DFT results

When Si: the Si(001) surface with 1 N, 1 O and 1 Si added, structure adb1c7 is calculated with DFT-r2SCAN, the relative energy (starting structure = 0) is -1.51 eV. When HfO2: monoclinic HfO2 with 1 F and 2 H added, in charge state +1, structure ae40cb is calculated with PBEsol, the relative energy (starting structure = 0) is -0.43 eV.